Simulation summary

PET-OMat-S (machine-learned potential) run on Ag3Ga in Pm-3m finished: lowest zone-center optical phonon frequency (negative if imaginary) = 80.71 cm^-1
r²SCAN run on Al4AsNP2 in No. 160, with the lattice vectors of Ga4NP2As finished: lowest zone-center optical phonon frequency (negative if imaginary) = 76.14 cm^-1
GGA-PBEsol run on Cs4In4PoTe3 in No. 107 finished: lowest zone-center optical phonon frequency (negative if imaginary) = -27.04 cm^-1
GGA-PBEsol run on In7NP6 in No. 160 finished: lowest zone-center optical phonon frequency (negative if imaginary) = 29.19 cm^-1